Simulation summary

1. C [Fd-3m], Ge on C's site next to interstitial C, charge -1, Cs symmetry: r2SCAN (remark: the defect has a further local mode, which wasn't calculated) minimum C-C bond distance at the defect site 1.323 Å, net μ_spin 1 μB
2. wurtzite AlN [No. 186], (C_N + C_N) complex, q = +4, point group Cs: r2SCAN C–C bond length at the defect 1.257 Å, net μ_spin 0 μB
3. HfO2 [No. 29], (C_O + C_O) complex, q = +1, 4-coordinate O site, point group C1: RPBE at r2SCAN's lattice C–C bond length at the defect 1.323 Å
4. 4H-SiC, (Mg_Si + C_i) complex, polytype 4H, total charge Q = +1, local symmetry Cs: r2SCAN minimum C-C bond distance at the defect site 1.516 Å, average distance between the defect Mg atom and 2 neighboring C atoms 1.901 Å, net μ_spin 1 μB
5. uncovered (110) face of tantalum, C atom (bonded to 2 C and N, and to Ta of the surface) of intact adsorbed aniline, at a coverage of 0.81/nm²: r2SCAN+rVV10 carbon–carbon bond length 1.42 Å, internuclear distance of the carbon-nitrogen bond 1.43 Å, distance from adsorbate C to the bonded surface Ta atom 2.49 Å, height h above the top non-H atom of the adsorbate-free slab 2.3 Å
6. bare Rh(111), C atom (in C5H4; bonded to 2 C, and to 3 Rh of the surface) of the adsorbed product of the step C5H5* → C5H4* + H* (earlier: Cp is adsorbed alone), coverage 1.01 per nm²: r2SCAN+rVV10 (remark: the product may have lower forms) carbon–carbon bond length 1.47 Å, min. C-Rh bond length (to surface) 2.03 Å, longest C–Rh bond length to the surface 2.37 Å, height h above the top non-H atom of the adsorbate-free slab 1.7 Å
7. clean (0001) surface of β-Si3N4, C atom (bonded to H and 2 C, and to N of the surface) of intact adsorbed RuCp2, at a coverage of 0.67/nm²: r2SCAN+rVV10 (remark: the surface is metastable, as it has a lower form; partly dissociated, with a bond stretched by over 18%) carbon–carbon bond length 1.56 Å, height h above the top non-H atom of the adsorbate-free slab 1.1 Å